We ran SevenNet-0+D3(BJ) (machine-learned potential) on BaAgI2Br (C2) and found that its volume is 38 Å3/atom.